formula & symmetry & system & method & result \\
\hline
Co$_{3}$Fe$_{2}$Ni & Pmm2 & - & PBE & net spin moment 1.7 μB per atom \\
GaAlP$_{2}$ & P3m1 & +2.4% biaxial strain in the (11-20) plane & LDA & m$_{h}$* (harmonic average over directions) 0.281 m_e; strain energy per atom 13.28 meV/atom; average in-plane stress (σ$_{xx}$ + σ$_{yy}$)/2 (tensile > 0) 4.357 GPa \\